Simulation summary

crystal	symmetry	case	functional	defect formation enthalpy ΔH_f [eV]
BaHfN2	Pna2_1	neutral N vacancy, N-rich conditions	r2SCAN meta-GGA	4.28
K2CdO2	Pbcn	neutral Cd vacancy, Cd-rich	r2SCAN meta-GGA	4.17
Mn8Sb16O33	P1	neutral O vacancy, O-rich conditions	r2SCAN+U	0.48
Ca3AgAlAs2Se2	P2/m	neutral Se vacancy, Se-rich conditions	HSE06 hybrid DFT	4.84